Simulation summary

At the r2SCAN+rVV10 level, the ligand transfer F* + AlCl(CH3)2 → Cl* + AlF(CH3)2, which hands Cl to a top Y atom (originally bonded to 8 F) on YF3(010) facet (surface area of 1.66 nm² per cell) shows a Bader charge on the reacting F atom in the transition state of -0.88 e, a Bader charge on the reacting Al atom in the transition state of 2.43 e and a Bader charge on the reacting Cl atom in the transition state of -0.77 e. At the r2SCAN+rVV10 level, the etch step *Ru + *F → RuF(g) (the Ru is an adatom, and takes F from the terrace) on Ru(10-10) with 1.1×10¹⁴ cm⁻² F adsorbed on the terrace (surface area of 0.92 nm² per cell) (remark: its electronic state is in doubt; r2SCAN+rVV10's magnetism here may be an artefact; the saddle may be that of another motion) shows a Bader charge on the reacting F atom in the transition state of -0.65 e.